Compound & System & Functional & Remark & Result \\
\hline
Co/Si-terminated CoSi(100) with adsorbed SiHF$_{2}$ & - & rev-vdW-DF2 & - & shortest bond from adsorbate Si to surface Co 2.22 Å; shortest bond from adsorbate Si to surface Si 2.73 Å; shortest bond from adsorbate H to surface Co 1.57 Å; F-Si bond length within the adsorbate 1.62 Å; Si-H bond length within the adsorbate 1.75 Å \\
SiH$_{2}$Cl on the CH$_{2}$CHCH$_{2}$-modified CoSi$_{2}$(111) slab (silicon termination, initial CH$_{2}$CHCH$_{2}$ surface density 6.3 per nm²) & surface cell area 1.12 nm² & rev-vdW-DF2 & the surface itself rearranges; the layer rearranges into a higher form than its reference, and a lower one may exist; the search may have missed a lower arrangement of the layer & shortest bond from adsorbate Si to surface Co 2.21 Å; shortest bond from adsorbate Si to surface Si 2.44 Å; shortest bond from adsorbate H to surface Si 1.62 Å; longest Si-H bond length within the adsorbate 1.77 Å; Si-Cl bond length within the adsorbate 2.13 Å \\
SiH3(NEt2) adsorbed on bare Co(0001) & not dissociated, surface concentration 1.19E14 cm-2 & vdW-DF2 & partly dissociated, with a bond stretched by over 18%; at best metastable, as a reacted form is lower in r2SCAN+rVV10 & shortest bond from adsorbate Si to surface Co 2.33 Å \\